First-principles data

DFT-r2SCAN predicts that Cu substituting for Co at the Σ9 (221)[1-10] symmetric tilt grain boundary in fluorite CoSi2 (most stable site, one solute atom per 1.27 nm²) has a distance from the Cu solute to the nearest Si atom of 2.22 Å, a distance from the Cu solute to the nearest Co atom of 2.72 Å, a q_Bader of the Cu solute of -0.82 e and a Voronoi volume of the Cu solute of 11.9 Å3.